Simulation summary

| Compound | Symmetry | Theory | Remark | Result |
|---|---|---|---|---|
| magnesium nickel aluminum oxide Mg2NiAlO5 | #46 | PBE+U | - | highest spin magnetic moment among all atomic sites 1.330 μB |
| sodium tin lead iodide Na2SnPbI6 | #123 | DFT-PBE | doubtful: it includes the strain energy of another functional's geometry | formation enthalpy -0.78 eV per atom |